First-principles data

With MACE-MPA-0 (machine-learned potential), we obtain for Hf3SnS8 (P2) a Voigt–Reuss–Hill shear modulus of 31.98 GPa, a Young's modulus (Voigt–Reuss–Hill average) of 83.15 GPa, a Poisson's ratio (Hill) of 0.300, a polycrystalline longitudinal sound velocity of 4.420 km s⁻¹, a vt (polycrystal) of 2.362 km s⁻¹ and a ΘD (elastic) of 280.4 K.

Calculations on FeMnMo2 (F-43m) with MACE-MPA-0 (machine-learned potential) yield a Voigt–Reuss–Hill shear modulus of 83.03 GPa, a Young's modulus (Voigt–Reuss–Hill average) of 218.2 GPa, an elastic modulus C11 of 279.3 GPa, an elastic modulus C12 of 153.2 GPa, an elastic modulus C44 of 99.82 GPa and a Poisson's ratio (Hill) of 0.314.

Calculations on CuLaO2 (P63/mmc) with WC yield a Voigt–Reuss–Hill shear modulus of 28.07 GPa, a Young's modulus (Voigt–Reuss–Hill average) of 77.87 GPa, an elastic modulus C11 of 169.8 GPa, an elastic modulus C12 of 74.36 GPa and an elastic modulus C13 of 84.47 GPa.

Calculations on ordered Mg0.5Hg0.5S (Cm) with PET-MAD-S 1.6 (machine-learned potential) yield a Voigt–Reuss–Hill shear modulus of 20.03 GPa, a Young's modulus (Voigt–Reuss–Hill average) of 52.85 GPa, a Poisson's ratio (Hill) of 0.319, a polycrystalline longitudinal sound velocity of 3.739 km s⁻¹, a vt (polycrystal) of 1.927 km s⁻¹ and a ΘD (elastic) of 228.4 K.

Calculations on Ba3O9SnTi2 (P-3m1) with PET-OMAD-S (machine-learned potential) yield a Voigt–Reuss–Hill shear modulus of 102.7 GPa, a Young's modulus (Voigt–Reuss–Hill average) of 254.0 GPa, an elastic modulus C11 of 302.0 GPa, an elastic modulus C12 of 94.20 GPa, an elastic modulus C13 of 87.66 GPa and an elastic modulus C33 of 307.9 GPa.

Calculations on CdK2S4Si (C2) with PET-OMAD-S+D3(BJ) (machine-learned potential) yield a Voigt–Reuss–Hill shear modulus of 11.64 GPa, a Young's modulus (Voigt–Reuss–Hill average) of 30.99 GPa, a Poisson's ratio (Hill) of 0.331, a polycrystalline longitudinal sound velocity of 3.924 km s⁻¹, a vt (polycrystal) of 1.972 km s⁻¹ and a ΘD (elastic) of 228.1 K.

Calculations on CdInSbSe (R3m) with PBEsol yield a Voigt–Reuss–Hill shear modulus of 17.93 GPa, a Young's modulus (Voigt–Reuss–Hill average) of 47.52 GPa, an elastic modulus C11 of 74.01 GPa, an elastic modulus C12 of 33.05 GPa, an elastic modulus C13 of 28.85 GPa and an elastic modulus C33 of 78.49 GPa.

With PET-OMAD-S (machine-learned potential), we obtain for CuGaSe4Si (I-4) a Voigt–Reuss–Hill shear modulus of 26.85 GPa, a Young's modulus (Voigt–Reuss–Hill average) of 66.91 GPa, an elastic modulus C11 of 66.95 GPa, an elastic modulus C12 of 25.10 GPa, an elastic modulus C13 of 36.21 GPa and an elastic modulus C33 of 67.71 GPa.